DFT results

Calculations on a (111) film of Ti6Al2C (about 14 Å thick (on the ordered crystal's own axes), with In for the outermost Al) with PBEsol yield a mean NN distance of 2.243 Å, a thickness d from the bottommost to the topmost atom of 12.49 Å and a minimum distance d_min from a substitution site to any atom in the rest of the slab of 2.910 Å.
With LDA, we obtain for W substituting for Ta in TaNb2AlB8 [P6/mmm] (1 in 4) (remark: doubtful: it includes the strain energy of another functional's geometry) a substitution energy E_sub of 1.8 eV.
With LDA, we obtain for BaPt2As2 [I4/mmm] a theoretical band gap E_g of 0.0 eV.
Calculations on hexagonal CoCu2Ni [No. 187] with PBEsol yield a density of states within about 0.4 eV of the Fermi energy of 1.057 states/eV per atom, a spin polarisation in the vicinity of the Fermi level of -37.80 % and a maximum site-projected spin moment of 1.615 μB.
With PBEsol, we obtain for platinum-site copper (next to 3 Al and 5 Ru) in monoclinic Al4NiPt4Ru3 [No. 8] (1 out of 12) a substitution energy E_sub of 1.2 eV.
Calculations on tetragonal Cu8Ti [No. 139] with r2SCAN yield a lattice parameter a of 7.758 Å, a cell parameter along the c axis of 3.601 Å, a mass density of 8.524 g/cm^3, a mean NN distance of 2.540 Å and an average bond length from Cu to its 12 closest atoms of 2.570 Å.
Calculations on silicon-site vanadium (site 1 of 2) in two-layer pseudowollastonite (CaO3Si) [No. 15] (1 out of 6) with HSE06 yield a lattice parameter a of 11.93 Å, a length of lattice vector b of 6.933 Å, a cell parameter along the c axis of 10.55 Å, a doped-site bond distance d_avg, averaged over the 4 nearest neighbours of 1.771 Å and a ΔV/V (per-atom volumes) of 1.720 %.
Calculations on the (110) surface plane of tetragonal AgCuHf2 [No. 99] (14.1 Å slab) with MACE-MPA-0 (machine-learned potential) yield a surface energy γ of 1.6 J/m^2.
With HSE06, we obtain for neutral hydrogen at an interstitial site in hexagonal N2NbZr [No. 186] (32-atom supercell, referenced to the pure elements) (remark: doubtful: it includes the strain energy of another functional's geometry) a ΔE_f of 1.0 eV.
With r2SCAN+SOC, we obtain for tin-site arsenic (site 2 of 2) in trigonal ordered Sn0.25Si0.75 [No. 156] (1 out of 8) a density of states within about 0.4 eV of the Fermi energy of 0.152 states/eV per atom.
Calculations on a neutral silicon vacancy defect in monoclinic Cs2S3Si [No. 12] (36-atom supercell, referenced to the pure elements) with PBEsol+D3(BJ) (remark: doubtful: it includes the strain energy of another functional's geometry) yield a ΔE_f of 4.4 eV.
Calculations on orthorhombic AuLa5Ru2 [No. 69] with OFR2 yield a density of states within about 0.4 eV of the Fermi energy of 0.938 states/eV per atom.
With r2SCAN+D3(BJ), we obtain for a neutral phosphorus vacancy defect (next to 3 B) in orthorhombic B3Ga2P5 [No. 44] (30-atom supercell, referenced to the pure elements) a ΔE_f of 3.3 eV.
Calculations on ScVFe2 [P4/mmm] with vdW-DF3-opt2 yield a second-order elastic constant C33 of 297.9 GPa, a second-order elastic constant C44 of 67.48 GPa, a Poisson's ratio (Hill) of 0.300, an aggregate compressional wave velocity V_P of 6.588 km s⁻¹, a shear sound speed (polycrystalline) of 3.524 km s⁻¹ and a Debye temperature from elastic wave velocities of 499.5 K.
Calculations on a slab cut parallel to the (100) plane of AuFe2Rh (thickness ≈ 8 Å, indexed as {110} in the underlying tetragonal cell, Ag substituted for the outermost Au) with vdW-DF-C09 yield a magnetic moment of 1.7 μB per atom.
With PBEsol, we obtain for a neutral antimony vacancy defect (next to 4 Ga) in monoclinic As2Ga4InSb3 [No. 8] (30-atom supercell, referenced to the pure elements) (remark: doubtful) a ΔE_f of 2.9 eV.